Simulation summary

* pyrochlore KOs2O6: r2SCAN meta-GGA bare plasma frequency ωpl 0.74 eV, √⟨v_F²⟩ 1.27 ×10⁵ m/s, ρλ 124 ×10⁻¹⁶ Ω m²
* Ca2NiPtO6 (C2/m): r²SCAN+U zz component of the Ca electric-field-gradient tensor in its principal axis system -2.84 ×10²¹ V/m², calcium electric field gradient (EFG) asymmetry parameter 0.49, absolute value of the nuclear quadrupole coupling constant of calcium 2.80 MHz, highest Ca NQR frequency 0.585 MHz, zz component of the Ni electric-field-gradient tensor in its principal axis system 0.94 ×10²¹ V/m², nickel electric field gradient (EFG) asymmetry parameter 0.31
* Y2Cu3Ga5 (Ibam): r2SCAN meta-GGA perceptual lightness L* 76, a* value -3, colour coordinate b* 0.00, C* value in CIELAB color space 3
* GaAsO3 (Pcca, No. 54): r²SCAN shifted to the HSE06 gap RI at 589 nm (along a) 2.17, refractive index nb at 589 nm 2.08, nc(589 nm) 1.96
* CsInIBr (Pm, No. 6): r²SCAN+rVV10 hole effective mass at 3° from the c* axis 0.31 mₑ, hole effective mass along the b axis 0.81 mₑ, hole effective mass at 3° from the a axis 1.1 mₑ
* ZrCl4 (P2/c, No. 13): r²SCAN+rVV10 dE_g/dP -161 meV/GPa, computed band-gap deformation potential dE_g/d ln V 2.08 eV, computed volume deformation potential of the minimum direct band gap 2.01 eV, modulus of hydrostatic compression 12.9 GPa
* AgZn3 (Pmm2, No. 25): r2SCAN meta-GGA zz component of the Ag electric-field-gradient tensor in its principal axis system -1.63 ×10²¹ V/m², silver electric field gradient (EFG) asymmetry parameter 0.39
* LaY4S5 (Immm): r2SCAN meta-GGA mean atoms-in-molecules (AIM) charge on La 1.49 e, mean atoms-in-molecules (AIM) charge on Y 1.74 e, mean atoms-in-molecules (AIM) charge on S -1.69 e
* CuP2 (Pna21, No. 33): r2SCAN meta-GGA free-carrier plasma energy without interband screening 2.66 eV, lowest bare plasma energy over all polarisations 2.43 eV, first (lowest) plasmon energy 18.29 eV, αs (opaque sample) 56 %, luminous transmittance of a 10 nm thick film 53 %, hyperbolic window width 0.00 eV
* K2NaScBi2 (Ibam, No. 72): r²SCAN+rVV10 zz component of the K electric-field-gradient tensor in its principal axis system -0.41 ×10²¹ V/m², potassium electric field gradient (EFG) asymmetry parameter 0.84, absolute value of the nuclear quadrupole coupling constant of potassium 0.596 MHz, highest K NQR frequency 0.331 MHz, zz component of the Na electric-field-gradient tensor in its principal axis system -0.74 ×10²¹ V/m², sodium electric field gradient (EFG) asymmetry parameter 0.67
* YCu4Co3O12 (Im-3, No. 204): r²SCAN+U incompressibility 210 GPa
* PrDyS3 (Pnma, No. 62): r2SCAN meta-GGA Dy–S nearest-neighbor distance 2.75 Å, Pr–S nearest-neighbor distance 2.85 Å
* ScHfRuAl (P4mm, No. 99): r2SCAN meta-GGA Hf–Ru nearest-neighbor distance 2.77 Å, Sc–Ru nearest-neighbor distance 2.81 Å, Hf–Al nearest-neighbor distance 2.90 Å
* Mg3NbRh4 (I4/mmm, No. 139): r2SCAN meta-GGA C11 273 GPa, C12 95.9 GPa, C13 104 GPa, C33 232 GPa, C44 79.6 GPa, C66 78.0 GPa
* Sr2AuNpS5 (Cmc21, No. 36): r2SCAN meta-GGA DOS at EF with SOC 0.34 per eV per atom
* LiPu3Cl8 (R-3m): r²SCAN+rVV10 magnetization M 1.42 μB per atom